| Compound | Space group | System | Method | Remark | Result |
|---|---|---|---|---|---|
| am-InGaZnO4 | - | O atom (neighbours Ga at 1.85 Å (which has 4 O), Ga at 1.87 Å (3 O), Zn at 2.03 Å (4 O); 2.32 Å from the defect) at an O vacancy holding one H (charge -1; as H on metal; the missing O was bonded to 1 In, 1 Ga and 2 Zn; nearest metals Zn at 1.9 Å, Zn at 2.1 Å, In at 2.7 Å, Ga at 2.7 Å and Zn at 3.1 Å) | LAK ΔSCF on r²SCAN geometries | not checked against measurements; a learned potential made the glass; metals trap two of the electrons, and in HSE06 such forms are almost never as stable as charge +1; without the cell's charged background, about 0.2 eV higher per unit of positive charge | core-level O 1s binding-energy shift (relative to its element's mean in the defect-free film) -0.23 eV |
| fluorinated monoclinic HfO2(-111), with 18.3 F per nm² | - | ligand transfer F* + SiHCl(CH3)2 → Cl* + SiHF(CH3)2, which hands Cl to a top Hf atom (originally bonded to 5 F and 3 O), 1.31 nm² cell | HSE06-D3(BJ)//r²SCAN+rVV10 | r2SCAN+rVV10 missed its lab check on barriers; a lower path may exist; the starting site has a lower form; the surface is metastable, as it has a lower form | activation barrier (from the adsorbed state) 1.75 eV; transition-state energy (relative to the separated reactants) 0.95 eV; reverse barrier (from the adsorbed products) 0.55 eV |
| HN(CH3)2/Mo(321) | - | - | rev-vdW-DF2 | this method missed its lab check | adsorption energy (negative if bound) -1.43 eV; formation energy (against CH4(g), NH3(g) and H2(g)) 0.46 eV |
| rearranged form of amorphous SiO2 with F | - | one impact of a neutral 15 eV Ar atom, incident along the normal, aimed at a point 0.1 Å from the highest Si atom, on a line that passes 0.89 Å from F 0.8 Å above the top and 0.10 Å from Si 0.4 Å below the top, slab at 0 K | r²SCAN molecular dynamics | the total energy wasn't well conserved; one trajectory, not a mean; a learned potential made the glass | greatest recoil energy of any of the slab's O atoms 1.02 eV; greatest recoil energy of any of the slab's Si atoms 1.08 eV; greatest recoil energy of any of the slab's F atoms 6.76 eV |
| NiSi2 | Fm-3m | free-standing 1.71 nm thick (110) film, 9 atomic layers, 300 K, current along [1-10] | r²SCAN | not checked against measurements | ballistic conductance per width (Fermi level shifted by -0.2 eV) 7.77 G₀/nm; ballistic conductance per width (Fermi level shifted by -0.1 eV) 8.08 G₀/nm; ballistic conductance per width (Fermi level shifted by +0.1 eV) 9.55 G₀/nm; ballistic conductance per width (Fermi level shifted by +0.2 eV) 10.5 G₀/nm |
| bare (100)-oriented silicon surface with asymmetric dimers in a primitive (2×2) pattern | - | O atom (bonded to S, and to Si of the surface) of intact adsorbed SOCl2, coverage 0.85 per nm² | PBEsol ΔSCF on r²SCAN+rVV10 geometries | not checked against measurements; at best metastable, as a reacted form is lower; a bond of the surface opens; less sure, as electrons probably drifted into a level that the hole pulls down | core-level O 1s binding-energy shift (relative to O bonded to S in gaseous SOCl2) -2.03 eV |
| thermal ALD of TiAl on Al-terminated γ-TiAl(110) from Ti(CH3CH(CH3)O)4, then AlH(CH3)2 | - | doses: 10 Pa for 2 s then 100 Pa for 10 s, with 5 s purges | a mean-field microkinetic model on r²SCAN+rVV10//rev-vdW-DF2 (worse than guessing on published processes) | this model missed its lab check; the model has no sink for the precursor's carbon, so any that stays limits growth; saturation is unsure, as dense layers rebuild the surface; the slab's lower magnetic state isn't used; no growth of TiAl, with solid Al2O3 favoured; that may be false, as this functional puts deposition too far uphill; not yet steady | net Al growth per cycle (200 °C) 0.098 atoms/nm²; net Ti growth per cycle (200 °C) 0.033 atoms/nm² |
| (CH3)3CNH2 adsorbed on W(110) | - | - | optB88-vdW//rev-vdW-DF2 | the same calculation in rev-vdW-DF2 missed its lab check | adsorption energy (negative if bound) -1.46 eV; formation energy (against CH4(g), NH3(g) and H2(g)) 1.14 eV |
| V_O defect in the Mo(110)–m-HfO2(010)–Mo(110) sandwich | - | 1.6 Å from the electrode's outer plane at interface 1, at a site bonded to 2 Hf + 2 Mo, 9.4×10¹³ per cm² | LAK | one site in one model | number of Bader electrons that the electrode gains from the defect 1.00 |
| the bcc Mo(110) / P-3m1 Pt2Al3(11-20) junction | - | listed from the bottom up, matched at 11:2 surface cells, strained by up to 0.6%, each crystal's close-packed rows turned from the last one's by 9° | r²SCAN | this method missed its lab check; an idealized interface | work of adhesion (between the lower Mo and the upper Pt2Al3) 3.19 J/m² |
| TiNBr2* on N/Ti-terminated TiN(100) | - | - | optB88-vdW//rev-vdW-DF2 | the same calculation in rev-vdW-DF2 missed its lab check | formation energy (against Ti(s), HBr(g), NH3(g) and H2(g)) -5.10 eV |
| the first intermediate in the aqueous cleavage of the Si-Ge bond of SiH(SiH3)2-GeH3 (a cluster model of SiGe) by HF | - | 3 further explicit waters, etchant at 1 mol/L, associative path; at this point: adduct | ωB97M-V/SMD//B3LYP-D4 | - | Si-Ge Wiberg bond order (bond to the leaving group) 0.71; intrinsic atomic orbital charge on the central Si 0.41 e; intrinsic atomic orbital charge on the leaving Ge -0.03 e; Si-F Wiberg bond order (new bond) 0.29 |
| reaction TiBr4(g) + 3/2 SiH4(g) → TiSi(s) + 1/2 SiBr2(g) + 3/2 H2(g) + 3 HBr(g) | - | - | ωB97M(2) with measured sublimation enthalpies and rev-vdW-DF2's formation energy of the solid | the same calculation in ωB97M-V missed its lab check | reaction enthalpy at 298 K 2.63 eV |
| anion-substituted rock-salt AlN with O on 12.5% of the anion sublattice and compensating vacancies on 4.17% of the cation sublattice | - | stress-free, Al46N42O6 cell | HSE06 on r²SCAN+rVV10 geometries | the same calculation in r2SCAN+rVV10 missed its lab check | energy relative to the wurtzite phase 257.9 meV per formula unit |
| aqueous conversion of [Cu(C3H5NO2S)(H2O)]⁻ (distorted T-shaped, singlet, ligand bound by 1 amine N and 1 thiol S) to [Cu(C3H6NO2S)(OH)]⁻ (linear, singlet, ligand bound by 1 thiol S, protonated at amine N) | - | balanced by liquid water; ligand, in any protonation state: L-cysteinate | PBE0-D3(BJ)/SMD//B3LYP-D4 with no outer waters | not checked against measurements | standard Gibbs energy change at 25 °C -4.1 kJ/mol |
| AlClF(a) → AlCl(a) + F(a) on IrAl(110)-Al/Ir | - | - | harmonic transition-state theory on optB88-vdW//rev-vdW-DF2 | the same calculation in rev-vdW-DF2 missed its lab check on barriers | log10 of the forward rate constant in s⁻¹ (200 °C) 2.0; log10 of the forward rate constant in s⁻¹ (300 °C) 3.9; log10 of the forward rate constant in s⁻¹ (400 °C) 5.2; log10 of the backward rate constant in s⁻¹ (300 °C, per site at unit coverages) 10.3 |